DFT results

According to a collision-limit estimate on CCSD(T)//PBE0-D3(BJ) with Lindemann falloff, the gas-phase reaction HBr → Br + H (remark: not checked against measurements) has a log10 of the upper-bound rate coefficient in s⁻¹ (300 °C, 100 Pa N2 buffer gas) of -25.8.
According to DFT-PBEsol, the band of the O-H stretch of hydrogen-bonded OH bonded to two Hf (2 modes per cell) at the reacting site before the step O-H* + Hf(OMe)4 → O-Hf(OMe)3* + MeOH on hydroxylated monoclinic HfO2(-111) with terminal and bridging OH densities of 2.3 and 2.3 nm⁻² respectively (A_cell = 1.3 nm²) has a mean bond length ⟨r⟩ of the stretching bonds of 1.030 Å.
According to optB86b-vdW on r2SCAN geometries, Ni diffusion via vacancies in ruthenium aluminide (space group #221) (substituting for Ru, as a complex with a vacant Ru site) (remark: the same calculation in r2SCAN missed its lab check) has an activation energy of diffusion at a fixed vacancy concentration of 2.17 eV.
At the B2GP-PLYP-D3(BJ)//ωB97X-D3(BJ) level, the gas-phase dissociative electron attachment e⁻ + InMe(SMe) → InMe⁻ + SMe (remark: not checked against measurements) shows an Eth (thermochemical, 0 K) of 1.44 eV.
According to ωB97M-V//ωB97X-D3(BJ), the gas-phase dissociation SnMeCl⁺ → SnCl⁺ + CH3 (remark: not checked against measurements) has a dissociation energy (T = 0 K) of 0.98 eV.
According to CCSD(T)//ωB97X-D3(BJ), the gas-phase dissociation NHiPr → NiPr + H (parent molecule: isopropylaminyl radical) (remark: not checked against measurements) has a bond strength (BDE, 0 K) of 3.63 eV.
According to DFT-r2SCAN, a defect pair of interstitial H and C substituting for Al in corundum (alumina) (q = +2) (remark: such values missed their lab check) has an O 1s core-electron binding energy shift ΔCEBE referenced to defect-free bulk (initial-state model, mean of 2 atoms at a distance of 6.1 Å from the defect centre) of 1.06 eV.
According to rev-vdW-DF2, Hf_Co in FM Co(0001) (site depth 4.0 Å) has a vertical offset of Hf above the highest atoms of the clean substrate of -3.91 Å, an off-centre displacement of the hafnium atom of 0.05 Å, a Hf–Co NN distance of 2.54 Å, a Bader charge of the hafnium atom of 1.26 e, a change in the slab's magnetic moment of -4.3 μB and a largest shift in a host atom's position of 0.17 Å.
At the DFT-r2SCAN level, a defect pair of an O self-interstitial and interstitial H in baddeleyite (zirconia) (charge -1, atom: O with 1 H at 0.97 Å, 3 Zr at 2.19 to 2.38 Å and 6 O at 2.32 to 2.65 Å, part of the defect) shows a ground-state Bader charge of O of -1.32 e.
According to ωB97M(2)//PBE0-D3(BJ), the gas-phase reaction TeH(nPr) → TeH2 + propene (remark: not checked against measurements) has an enthalpy of activation, ΔH‡, at T = 298 K for one step of 229.0 kJ mol⁻¹.
At the HSE06 on r2SCAN geometries level, an O atom (bonded to 1 Ga and 3 Zn; 2.89 Å from the defect) at an O vacancy (charge +2; the missing O was bonded to 1 Ga and 2 Zn; nearest metals Zn at 2.0 Å, Zn at 2.0 Å, Ga at 2.6 Å, Ga at 2.9 Å and In at 3.7 Å) in amorphous InGaZnO4 (remark: such values missed their lab check; a learned potential made the glass; includes a lasting rearrangement of the glass) shows a ¹⁷O quadrupolar coupling constant C_Q of -2.07 MHz.
According to PBEsol on HSE06 geometries, B on Si's site next to N on O's site in α-quartz SiO2 (space group P3221) (charge 0, spin 1, about C1 symmetry, nucleus: Si with 3 O at 1.59 to 1.60 Å and 1 N at 1.78 Å, 1.78 Å from the atom with the most spin) (remark: the ground state is unsure; HSE06, which gave the structure, may spread the hole too far; the isotropic part lacks core polarization) has an isotropic HFCC of ²⁹Si of 23.3 MHz and an axial component b of the ²⁹Si hyperfine tensor (A∥ = a + 2b) of -0.80 MHz.
According to rev-vdW-DF2, the reaction AlH3Cl* → AlH2Cl* + H* on Al-terminated Al3Ta(110) (remark: this method missed its lab check) has an activation energy from the adsorbed reactant of 0.21 eV.
According to binary-encounter-Bethe (BEB) theory on Hartree-Fock orbitals with an ωB97M-V threshold, gaseous Zn(NH2) (name: amidozinc) (remark: not checked against measurements) has a Maxwellian-averaged ionization rate coefficient at an electron temperature of 2 eV of 4e-16 m³/s, a Maxwellian-averaged ionization rate coefficient at an electron temperature of 3 eV of 2.3e-15 m³/s, a Maxwellian-averaged ionization rate coefficient at an electron temperature of 5 eV of 1.1e-14 m³/s and a Maxwellian-averaged ionization rate coefficient at an electron temperature of 10 eV of 4.7e-14 m³/s.
At the PBEsol + defect scattering theory level, W substituting for Cu in CuAl (space group #12) (Cu 4i site having Al as its 1NN at 2.38 Å, cell setting with β = 125°) (remark: not checked against measurements) shows a direction-averaged residual resistivity per atomic percent in the dilute limit of 38.2 μΩ cm per at.%.
At the DFT-PBEsol level, polar orthorhombic (Pca21) HfO2 with W on 6.25% of the cation sites and compensating vacancies on 3.12% of the cation sites (stress-free, one quasi-random Hf29W2O64 cell, uniform polarization reversal with oxygen crossing the cation planes, through Pbcm) (remark: not checked against measurements) shows a barrier height for polarization switching of 155.1 meV per formula unit, a ΔE(reversed − initial), same dopant site occupancy of 2.2 meV per formula unit and a spontaneous polarisation along c, taken as half the switched charge of 68.1 μC/cm2.